Task: estimate the r²SCAN+U result for Bi$_{2}$CuO$_{4}$ (copper bismuth oxide) [#139].
Answer: average Bi Bader charge 1.95 e, average Cu Bader charge 1.07 e and average O Bader charge -1.24 e

Task: estimate the DFT (r2SCAN) result for Ni$_{2}$TaP [#62].
Answer: formation enthalpy -0.64 eV per atom

Q: What does DFT (r2SCAN) give for InZrSc$_{2}$B [#123]?
A: The reflectance (λ = 450 nm) is 52 %, the reflectance (λ = 550 nm) is 47 %, the reflectance (λ = 633 nm) is 45 % and the reflectance (λ = 650 nm) is 45 %.

Q: What does DFT (r2SCAN) give for Cs$_{7}$Ca$_{4}$N$_{45}$ [#2]?
A: The formation enthalpy is -0.20 eV per atom.

Q: What does DFT (r2SCAN) give for Sn$_{2}$Ga$_{3}$In$_{2}$ [#2]?
A: The reflectance (λ = 450 nm) is 79 %, the reflectance (λ = 550 nm) is 79 %, the reflectance (λ = 633 nm) is 80 % and the reflectance (λ = 650 nm) is 81 %.

Q: What does DFT (r2SCAN) give for SnZnTi$_{2}$ [#139]?
A: The 400–700 nm absorption cross section per volume of a sphere in water in the small-particle limit is 16 μm²/μm³ and the 700–1350 nm absorption cross section per volume of a sphere in water in the small-particle limit is 6.2 μm²/μm³.

Task: estimate the r²SCAN+rVV10 result for ordered Cs$_{2}$Se$_{0.5}$S$_{0.5}$ [#123].
Answer: closest Cs–S contact distance 3.52 Å and closest Cs–Se contact distance 3.59 Å

Task: estimate the DFT (r2SCAN) result for Ga$_{12}$RhSc$_{3}$ [#123].
Answer: ħω_p (intraband, unscreened) 4.50 eV, minimum unscreened ħω_p over polarizations 3.30 eV, lowest bulk plasmon energy 14.62 eV, localized surface plasmon resonance quality factor −ε$_{1}$/ε$_{2}$ at 633 nm 0.20, α$_{s}$ (opaque sample) 32 % and luminous transmittance of a 10 nm thick film 13 %